Calculated properties

According to r²SCAN, the recoil ejection of SiF2 from the surface of α-quartz SiO2(0001) with 9.7 geminal silanols per nm², then modified (OH replaced by F: 6.3 per nm²) (SiF2 launched as a whole along the outward normal, its Si having 2 bonds to surface O and lying 1.28 Å below the outermost atom, 1.44 nm² surface cell, T = 0 K) has a mean length of its Si-O bonds to the surface (before the kick) of 1.60 Å, a mean Si-F bond length within the group (before the kick) of 1.58 Å, an initial net Bader charge of the group of 1.61 e, a net Bader charge of the kicked silicon atom prior to recoil of 3.26 e and a mean Bader charge on the bonded O neighbors before the kick of -1.61 e.